According to r²SCAN, the (11-20) surface of In1 Pd1 Sn1 (P3m1) (6.8 Å slab) (remark: doubtful: it includes the strain energy of another functional's geometry) has a specific surface energy of 0.66 J/m2.
According to PET-OMat-S (machine-learned potential), the (010) surface of orthorhombic cesium lead bromide (9.1 Å slab) has a specific surface energy of 0.13 J/m2.
At the PET-OMAD-S+D3(BJ) (machine-learned potential) level, the (11-20) surface of Al1 Ga1 N2 (P3m1) (4.8 Å slab) shows a specific surface energy of 2.57 J/m2.
At the r²SCAN level, the (001) surface of B1 scandium nitride (11.2 Å slab) (remark: doubtful: it includes the strain energy of another functional's geometry) shows a specific surface energy of 1.34 J/m2.
According to PET-OMat-S (machine-learned potential), the (001) surface of TaW2 (Fmmm) (6.7 Å film) has a specific surface energy of 3.23 J/m2.
At the PBE+D3 level, the (101) surface of defect stannite zinc indium selenide (5.2 Å slab) (remark: doubtful: it includes the strain energy of another functional's geometry) shows a specific surface energy of 0.50 J/m2.
According to DFT-LDA, the (11-20) surface of Al1 In1 N2 (R3m) (10.0 Å slab) (remark: doubtful: it includes the strain energy of another functional's geometry) has a specific surface energy of 1.67 J/m2.
According to GGA-PBEsol, the (100) surface of C4 Co1 Sc3 (Immm) (3.4 Å slab) has a specific surface energy of 2.08 J/m2.
According to GGA-PBEsol, the (11-20) surface of MoAs (P63/mmc) (8.3 Å film) has a specific surface energy of 1.91 J/m2.
According to DFT-LDA, the (100) surface of Ti3CN2 (P21/m) (15.7 Å film) (remark: doubtful: it includes the strain energy of another functional's geometry) has a specific surface energy of 3.52 J/m2.
At the GGA-PBEsol level, the (001) surface of eta-AuSn4 (Ccce) (13.1 Å film) (remark: doubtful: it includes the strain energy of another functional's geometry) shows a specific surface energy of 0.63 J/m2.
At the PBE+D3 level, the (11-20) surface of Ga₂O₃ (gallium(III) oxide) (R-3) (10.2 Å slab) (remark: doubtful: it includes the strain energy of another functional's geometry) shows a specific surface energy of 1.19 J/m2.
At the PET-OMat-S (machine-learned potential) level, the (110) surface of Fe2 Pd1 Pt1 (Pmmm) (8.7 Å slab) shows a specific surface energy of 1.70 J/m2.
According to PW91, the (100) surface of Mg2CaSn2S5 (I4/mmm) (8.0 Å film) (remark: doubtful: it includes the strain energy of another functional's geometry) has a specific surface energy of 0.45 J/m2.
According to PBEsol+U, the (100) surface of rutile titanium dioxide (P4₂/mnm) (6.9 Å slab) (remark: doubtful: it includes the strain energy of another functional's geometry) has a specific surface energy of 1.01 J/m2. When TiO2 (rutile, P42/mnm) is measured, the mean surface energy is 2.2 J/m² (surface enthalpy).
At the GGA-PBEsol level, the (11-20) surface of Ga2 In1 P2 Sb1 (P3m1) (6.1 Å slab) shows a specific surface energy of 0.50 J/m2.
According to RPBE, the (100) surface of Al5 As2 P3 (Imm2) (7.9 Å slab) (remark: doubtful: it includes the strain energy of another functional's geometry) has a specific surface energy of 0.69 J/m2.
According to PBE+D4, the (110) surface of Ag2 Li3 (P4/mmm) (8.9 Å slab) (remark: doubtful: it includes the strain energy of another functional's geometry) has a specific surface energy of 0.82 J/m2.
At the PET-OMat-S (machine-learned potential) level, the (11-20) surface of Ba1 Ca2 S3 (P-3m1) (8.3 Å slab) shows a specific surface energy of 0.68 J/m2.
According to CHGNet 0.3.0 (machine-learned potential), the (11-20) surface of Ga2 N1 P1 (P3m1) (3.6 Å slab) has a specific surface energy of 0.25 J/m2.
At the MS2 level, the (10-10) surface of wurtzite aluminum phosphide (10.0 Å slab) (remark: doubtful: it includes the strain energy of another functional's geometry) shows a specific surface energy of 0.94 J/m2.
At the r²SCAN+D3(BJ) level, the (010) surface of Al1 As3 Ga2 (Imm2) (18.1 Å slab) (remark: doubtful: it includes the strain energy of another functional's geometry) shows a specific surface energy of 0.85 J/m2.
At the GGA-PBEsol level, the (10-10) surface of F6 Na2 Th1 (P-62m) (5.2 Å slab) shows a specific surface energy of 0.30 J/m2.
At the MACE-MPA-0+D3(BJ) (machine-learned potential) level, the (010) surface of Cl1 N1 Zn2 (Pna2₁) (3.6 Å slab) shows a specific surface energy of 1.08 J/m2.
At the DFT-LDA level, the (110) surface of Ru2 Ta1 V1 (P4/mmm) (8.3 Å slab) (remark: doubtful: it includes the strain energy of another functional's geometry) shows a specific surface energy of 3.10 J/m2.
According to MACE-MPA-0 (machine-learned potential), the (100) surface of orthorhombic ruthenium diboride (4.3 Å slab) has a specific surface energy of 2.41 J/m2.
At the CHGNet 0.3.0 (machine-learned potential) level, the (101) surface of L10 NiFe (P4/mmm) (8.2 Å slab) shows a specific surface energy of 1.09 J/m2.
According to GGA-PBEsol, the (001) surface of Ni3 Sn4 (C2/m) (10.0 Å slab) has a specific surface energy of 1.08 J/m2.
At the r²SCAN level, the (110) surface of Ru2 Ta1 Ti1 (P4/mmm) (8.7 Å slab) shows a specific surface energy of 2.39 J/m2.
According to r²SCAN, the (010) surface of N3 Nb1 Ti1 Zr1 (Imm2) (8.8 Å slab) has a specific surface energy of 1.49 J/m2.
At the PBE+D3(BJ) level, the (11-20) surface of Hg2 Mg2 S3 Se1 (R3m) (8.4 Å slab) (remark: doubtful: it includes the strain energy of another functional's geometry) shows a specific surface energy of 0.52 J/m2.
According to GGA-PBE, the (11-20) surface of Zn2SSe (P3m1) (5.8 Å film) (remark: doubtful: it includes the strain energy of another functional's geometry) has a specific surface energy of 0.32 J/m2.